Sm6ZnCu2Al3 (Cmmm) was studied in PBEsol, where its net magnetic moment μ equals 2.94 μB/atom.

Mg2BeHgZn2Te6 (C2, monoclinic) was studied in LDA, where its calculated energy gap equals 1.16 eV.

KClF2 (P6_3/mmc, hexagonal) was studied in r2SCAN, where its calculated energy gap equals 3.72 eV.

La3Y3Zn3Al2Ga (Imm2, orthorhombic) was studied in PBEsol, where its mean atomic volume equals 24.1 Å3/atom.

Within r2SCAN, HfScCu (P4/mmm) (remark: doubtful: the average over energy may be far from the value at the Fermi level itself, and can even change the other way) is found to have a N(E) within ~0.2 eV of E_F of 1.388 states/eV per atom.

Within r2SCAN, MgNi2P2 (Fmmm) is found to have a N(E) within ~0.4 eV of E_F of 0.410 states/eV per atom.

the yttrium tantalum sulfide Y3TaS7 (Cmcm, orthorhombic) was studied in r2SCAN (remark: doubtful), where its relative permittivity ε_r (electronic contribution, averaged over directions) equals 8.682 and its isotropically averaged refractive index n(λ → ∞) equals 2.947.

Within LDA (VWN), the platinum vanadium silicide PtV2Si2 (P4/mbm, tetragonal) (same cell size and shape as PtNi2Si2) is found to have a N(E) within ~0.2 eV of E_F of 0.800 states/eV per atom.